DFT results

HSE06 run on Cd4HgSeTe4 (I-4), under uniaxial strain of -2.4% in the [110] direction finished: computed Eg = 1.08 eV
PBEsol+SOC run on LiGaSe2 (P-4m2) finished: computed Eg = 1.15 eV [measured: LiGaSe2 (Pna21): band gap = 3.65 eV (single crystal, 298 K)]
HSE06 run on Al4BAs3P2 (R3m) finished: computed Eg = 1.29 eV
HSE06 run on Fe3N2 (I4/mmm), under uniaxial strain of +1.5% in the [100] direction (remark: not the ground state) finished: computed Eg = 0.00 eV
r²SCAN+rVV10+SOC run on ZrHfS3Te (P3m1) finished: computed Eg = 0.00 eV
evGW0@r²SCAN run on AgCuMgSnTe4 (I-4), +2% uniaxial strain along [001] finished: computed Eg = 0.62 eV
HSE06 run on Rb2ZrClI3Br2 (Cm), ε = +3% along [001], all other strain components zero finished: computed Eg = 2.99 eV
HSE06 run on BSb (P63mc) finished: computed Eg = 1.38 eV
HSE06 run on KAlSe2 (C2) finished: computed Eg = 3.67 eV
LDA run on Ag2PbSTe2 (Cmc21), keeping the Ag2GeSTe2 lattice finished: computed Eg = 0.00 eV
rev-vdW-DF2 run on ZnGeN2 (R3m) finished: computed Eg = 0.00 eV [measured: ZnGeN2 (Pna21): band gap = 3.4 eV (direct)]
r²SCAN run on In3Ga2Sb3Te3 (Pmm2) finished: computed Eg = 0.30 eV
r²SCAN run on KRbCl2F2 (Cmcm) finished: computed Eg = 3.27 eV
HSE06 run on HfV2C2N (P3m1) finished: computed Eg = 0.00 eV
TPSS run on Ni2Ga2Al (P-3m1), +1% biaxial strain in the (0001) plane finished: computed Eg = 0.00 eV
HSE06 run on cassiterite (SnO2) finished: computed Eg = 2.86 eV [measured: band gap = 3.5 eV (n-type electrode)]